DFT results

compound & case & method & remark & energy of the N-enriched interface relative to the stoichiometric one (N$_2$ reservoir at 0 K, no corrections) [eV per N added] \\
\hline
wurtzite Al$_{0.67}$Sc$_{0.33}$N(0001) capacitor with short-circuited Mo(110) electrodes & 8 cation planes thick, ordered alloy with zigzag chains of the rarer cation, bcc Mo strained to fit the film, abrupt single-domain model, with 1 N added for each outermost cation at its top interface, polarized toward the top interface & LDA on r²SCAN+rVV10 geometries & not checked against measurements; includes any change in the interface's reconstruction & -2.14 \\